| Formula | Space group | System | Theory | Remark | Result |
|---|---|---|---|---|---|
| LiO4RbW | #82 | - | MACE-MPA-0 (machine-learned potential) | without LO-TO splitting | top zone-centre optical mode 899 cm^-1 |
| In5N3P2 | R3m | neutral P vacancy (site 1 of 2), 30-atom cell | DFT-r2SCAN | - | mean radial displacement of the defect's first coordination shell (positive outward) -0.206 Å; maximum displacement of a host atom from its unrelaxed position 0.350 Å |